clean RuAl(110) surface, ordered monolayer of the carboxylic acid C12H24O3 (R-COOH → RCOO* + ½ H2, R = 11-hydroxyundecyl), 3.99 molecules/nm², 1 per cell
functional: rev-vdW-DF2
remark: this kind of calculation missed its lab check; r2SCAN+rVV10's magnetism here may be an artefact; such tilts were far too large
θ_tilt of the chains (vs surface normal): 47 degrees

clean MgO(100) surface, ordered monolayer of the amine C4H11N (R-NH2 → RNH2*, R = butyl), 3.79 molecules/nm², 1 per cell
functional: rev-vdW-DF2
remark: this kind of calculation missed its lab check; such tilts were far too large
θ_tilt of the chains (vs surface normal): 60 degrees

bare Ta(110), ordered monolayer of the thiol C11H24S (R-SH → RS* + ½ H2, R = undecyl), 4.35 molecules per nm², 1 per cell
functional: rev-vdW-DF2
remark: this kind of calculation missed its lab check; such tilts were far too large
θ_tilt of the chains (vs surface normal): 36 degrees

bare GaN(10-10), ordered monolayer of the thiol C4H10S (R-SH → RS* + H*, R = butyl, H* on a surface anion), 3.04 molecules per nm², 1 per cell
functional: rev-vdW-DF2
remark: this kind of calculation missed its lab check; such tilts were far too large
θ_tilt of the chains (vs surface normal): 67 degrees

bare monoclinic ZrO2(-111), ordered monolayer of the sulfonic acid C4H10O3S (R-SO3H → RSO3* + H*, R = butyl, H* on a surface anion), 2.25 molecules per nm², 1 per cell
functional: rev-vdW-DF2
remark: this kind of calculation missed its lab check; such tilts were far too large
θ_tilt of the chains (vs surface normal): 94 degrees

bare tetragonal SrTiO3(001), TiO2-ended, ordered monolayer of the alcohol C4H10O (R-OH → RO* + H*, R = butyl, H* on a surface anion), 3.3 molecules/nm², 1 per cell
functional: rev-vdW-DF2
remark: this kind of calculation missed its lab check; such tilts were far too large
θ_tilt of the chains (vs surface normal): 82 degrees

bare rutile SnO2(110), ordered monolayer of the carboxylic acid C19H38O2 (R-COOH → RCOO* + H*, R = octadecyl, H* on a surface anion), 2.33 molecules/nm², 1 per cell
functional: rev-vdW-DF2
remark: this kind of calculation missed its lab check; sensitive to the slab's thickness; such tilts were far too large
θ_tilt of the chains (vs surface normal): 66 degrees

unmodified silver (111), ordered monolayer of the amine C8H19N (R-NH2 → RNH2*, R = octyl), 4.63 molecules/nm², 1 per cell
functional: rev-vdW-DF2
remark: this kind of calculation missed its lab check; such tilts were far too large
θ_tilt of the chains (vs surface normal): 36 degrees

bare Ni(111), ordered monolayer of the alcohol C10H5F17O (R-OH → RO* + ½ H2, R = 1H,1H,2H,2H-perfluorodecyl), 2.75 molecules per nm², 1 per cell
functional: rev-vdW-DF2
remark: this kind of calculation missed its lab check; such tilts were far too large
θ_tilt of the chains (vs surface normal): 46 degrees